First-principles data

formula & system & functional & remark & result \\
\hline
clean Cu(100) & ordered monolayer of the alkyne C10H18 (R-C≡CH → RCC* + ½ H2, R = octyl), areal density 3.94 nm⁻², 1-molecule supercell & BEEF-vdW on rev-vdW-DF2 geometries & this kind of calculation missed its lab check; such changes were mostly too negative & overlayer-induced change in work function ΔW -1.44 eV \\
bare Mo(110) & ordered monolayer of the alkyne C8H6 (R-C≡CH → RCC* + ½ H2, R = phenyl), 4.77 molecules per nm², 2 per cell & optB88-vdW on rev-vdW-DF2 geometries & this kind of calculation missed its lab check; such changes were mostly too negative; noisy by about 0.05 eV & overlayer-induced change in work function ΔW -0.72 eV \\
bare Ni(111) & ordered monolayer of the thiol C2H6S (R-SH → RS* + ½ H2, R = ethyl), 5.5 molecules per nm², 2 per cell & rev-vdW-DF2 & this kind of calculation missed its lab check; such changes were mostly too negative & overlayer-induced change in work function ΔW -1.73 eV \\
clean Ru(0001) & ordered monolayer of the thiol C6H6S (R-SH → RS* + ½ H2, R = phenyl), areal density 4.54 nm⁻², 2-molecule supercell & optB88-vdW on rev-vdW-DF2 geometries & this kind of calculation missed its lab check; such changes were mostly too negative; noisy by about 0.05 eV & overlayer-induced change in work function ΔW -2.15 eV \\
clean Ag(111) & ordered monolayer of the thiol C6H6S (R-SH → RS* + ½ H2, R = phenyl), areal density 4.63 nm⁻², 2-molecule supercell & optB88-vdW on rev-vdW-DF2 geometries & this kind of calculation missed its lab check; without the metal adatoms that real thiolates bind; such changes were mostly too negative; noisy by about 0.05 eV & overlayer-induced change in work function ΔW -0.76 eV \\
pristine anatase TiO$_{2}$(101) & ordered monolayer of the thiol C6H6S (R-SH → RS* + H*, R = phenyl, H* on a surface anion), areal density 5.17 nm⁻², 2-molecule supercell & r2SCAN+rVV10 on rev-vdW-DF2 geometries & this kind of calculation missed its lab check; such changes were mostly too negative & work function change upon coating (vacuum level shift, no band bending) -0.85 eV \\
bare wurtzite ZnO(10-10) & ordered monolayer of the thiol C4H10S (R-SH → RS* + H*, R = butyl, H* on a surface anion), 2.98 molecules per nm², 1 per cell & BEEF-vdW on rev-vdW-DF2 geometries & this kind of calculation missed its lab check; such changes were mostly too negative & work function change upon coating (vacuum level shift, no band bending) -1.43 eV \\
pristine ($\bar{1}$11) facet of monoclinic-phase HfO$_{2}$ & ordered monolayer of the thiol C8H18S (R-SH → RS* + H*, R = octyl, H* on a surface anion), areal density 4.58 nm⁻², 2-molecule supercell & r2SCAN+rVV10 on rev-vdW-DF2 geometries & this kind of calculation missed its lab check; such changes were mostly too negative; protons moved, so the layer isn't quite the equation's product & work function change upon coating (vacuum level shift, no band bending) -0.68 eV \\
bare TiN(100) & ordered monolayer of the thiol C11H24OS (R-SH → RS* + ½ H2, R = 11-hydroxyundecyl), 3.2 molecules per nm², 2 per cell & rev-vdW-DF2 & this kind of calculation missed its lab check; such changes were mostly too negative & overlayer-induced change in work function ΔW 1.00 eV \\
(2×1)-reconstructed Si(100) surface with each dimer atom capped by a single H & ordered monolayer of the alkene C8H3F5 (Si-H* + R-CH=CH2 → Si-CH2CH2R*, R = pentafluorophenyl), areal density 3.38 nm⁻², 2-molecule supercell & optB88-vdW on rev-vdW-DF2 geometries & this kind of calculation missed its lab check; such changes were mostly too negative & work function change upon coating (vacuum level shift, no band bending) 0.89 eV \\
pristine (111) face of Cu$_{2}$O & ordered monolayer of the carboxylic acid C12H24O2 (R-COOH → RCOO* + H*, R = undecyl, H* on a surface anion), areal density 4.84 nm⁻², 3-molecule supercell & rev-vdW-DF2 & this kind of calculation missed its lab check; such changes were mostly too negative; a non-stoichiometric surface may be more stable; not every molecule is bonded to the surface; protons moved, so the layer isn't quite the equation's product; includes a rearrangement of the surface & work function change upon coating (vacuum level shift, no band bending) -1.46 eV \\
clean W(110) & ordered monolayer of the alcohol C4H10O (R-OH → RO* + ½ H2, R = butyl), areal density 3.54 nm⁻², 1-molecule supercell & BEEF-vdW on rev-vdW-DF2 geometries & this kind of calculation missed its lab check; such changes were mostly too negative & overlayer-induced change in work function ΔW -1.96 eV \\
clean Ta(110) & ordered monolayer of the carboxylic acid C9H18O2 (R-COOH → RCOO* + ½ H2, R = octyl), areal density 3.72 nm⁻², 2-molecule supercell & r2SCAN+rVV10 on rev-vdW-DF2 geometries & this kind of calculation missed its lab check; such changes were mostly too negative; a carboxylate has bent over, and binds through its carbon too & overlayer-induced change in work function ΔW -1.51 eV \\
clean Ir(111) & ordered monolayer of the thiol C8H18S (R-SH → RS* + ½ H2, R = octyl), areal density 3.93 nm⁻², 1-molecule supercell & optB88-vdW on rev-vdW-DF2 geometries & this kind of calculation missed its lab check; such changes were mostly too negative; noisy by about 0.05 eV & overlayer-induced change in work function ΔW -1.95 eV \\
clean α-Al$_{2}$O$_{3}$(0001) surface & ordered monolayer of the phosphonic acid C12H11O3P (R-PO(OH)2 → RPO3H* + H*, R = biphenyl-4-yl, H* on a surface anion), areal density 3.41 nm⁻², 2-molecule supercell & optB88-vdW on rev-vdW-DF2 geometries & this kind of calculation missed its lab check; such changes were mostly too negative; protons moved, so the layer isn't quite the equation's product; includes a rearrangement of the surface & work function change upon coating (vacuum level shift, no band bending) -1.21 eV \\
(101) surface of α-cristobalite SiO$_{2}$ with a single-silanol density of 4.9 nm⁻² & ordered monolayer of the silanetriol C12H25F3O3Si (O-H* + R-Si(OH)3 → O-Si(OH)2R* + H2O, R = 12,12,12-trifluorododecyl), areal density 4.9 nm⁻², 2-molecule supercell & rev-vdW-DF2 & this kind of calculation missed its lab check; such changes were mostly too negative; the silanes aren't cross-linked & work function change upon coating (vacuum level shift, no band bending) 2.08 eV \\
clean Co(0001) & ordered monolayer of the thiol C12H23F3S (R-SH → RS* + ½ H2, R = 12,12,12-trifluorododecyl), areal density 4.76 nm⁻², 1-molecule supercell & r2SCAN+rVV10 on rev-vdW-DF2 geometries & this kind of calculation missed its lab check; such changes were mostly too negative & overlayer-induced change in work function ΔW -0.29 eV \\
pristine (10$\bar{1}$0) face of AlN & ordered monolayer of the thiol C18H38S (R-SH → RS* + H*, R = octadecyl, H* on a surface anion), areal density 2.59 nm⁻², 2-molecule supercell & rev-vdW-DF2 & this kind of calculation missed its lab check; such changes were mostly too negative & work function change upon coating (vacuum level shift, no band bending) -0.70 eV \\
pristine (001) facet of monoclinic-phase WO$_{3}$ & ordered monolayer of the phosphonic acid C8H19O3P (R-PO(OH)2 → RPO3H* + H*, R = octyl, H* on a surface anion), areal density 3.69 nm⁻², 2-molecule supercell & r2SCAN+rVV10 on rev-vdW-DF2 geometries & this kind of calculation missed its lab check; such changes were mostly too negative; protons moved, so the layer isn't quite the equation's product & work function change upon coating (vacuum level shift, no band bending) -2.08 eV \\
bare GaN(10-10) & ordered monolayer of the thiol C12H26S (R-SH → RS* + H*, R = dodecyl, H* on a surface anion), 4.06 molecules per nm², 2 per cell & BEEF-vdW on rev-vdW-DF2 geometries & this kind of calculation missed its lab check; such changes were mostly too negative & work function change upon coating (vacuum level shift, no band bending) -0.75 eV \\